Task: estimate the HSE06 result for Y2CS (R-3m) (remark: doubtful: it includes the strain energy of another functional's geometry).
Answer: energy of formation -1.50 eV/atom

Task: estimate the LDA result for HgAt2 (I-42d).
Answer: energy of formation -0.36 eV/atom

Task: estimate the BEEF-vdW result for In3HfRh8 (P3m1).
Answer: energy of formation -0.23 eV/atom

Task: estimate the r²SCAN+rVV10 result for MgTaCoAu (P4mm) (remark: doubtful: it includes the strain energy of another functional's geometry).
Answer: energy of formation -0.11 eV/atom